DFT results

Task: estimate the PBE+D3 result for the point defect Hg_B in w-BN (on 1 of 18 sublattice sites).
Answer: net spin moment of the cell 0.999 μB and largest spin moment on one atom 0.153 μB

Q: What does PBE+U give for the point defect Cl_O in TiO₂ (Fd3̄m, cubic) (on 1 of 16 sublattice sites)?
A: The net spin moment of the cell is 1 μB and the largest spin moment on one atom is 0.385 μB.

Q: What does AM05 give for a neutral O vacancy (next to 1 Al and 1 Nb) in Ba2AlNbO6 (P4/mmm) (30-atom cell) (remark: doubtful: the moment doesn't fit the electron count, so bands are partly filled on this k-mesh)?
A: The net spin moment of the cell is 0.588 μB and the largest spin moment on one atom is 0.168 μB.

Task: estimate the LDA result for the point defect Pb_Sb in SbVS₄ (P6̄m2, hexagonal) (on 1 of 4 sublattice sites) (remark: doubtful).
Answer: net spin moment of the cell 1.101 μB

Task: estimate the r²SCAN result for a neutral F interstitial in SnGeO4 (Cmmm) (24-atom cell).
Answer: net spin moment of the cell 1 μB and largest spin moment on one atom 0.649 μB

Task: estimate the PBEsol+U result for the point defect Al_Mn in H₄MnO₂Cl₂ (C2/m, monoclinic) (on 1 of 4 sublattice sites) (remark: not the ground state).
Answer: net spin moment of the cell 14 μB and largest spin moment on one atom 4.421 μB

Q: What does HSE06 give for a neutral Bi interstitial in CaMg2Bi2 (P-3m1) (30-atom cell) (remark: doubtful)?
A: The net spin moment of the cell is 0.500 μB and the largest spin moment on one atom is 0.120 μB.

Q: What does BLYP give for the point defect In_Zr (8-fold site) in Zr₃GeO₈ (I4̄2m, tetragonal) (on 1 of 6 sublattice sites) (remark: doubtful)?
A: The net spin moment of the cell is 0.921 μB.